Computed values

## SnSSe (space group P-3m1), in the WSSe lattice
r2SCAN results
mean density of states in a window of roughly ±0.2 eV centred on E_F: 0.457 states/eV per atom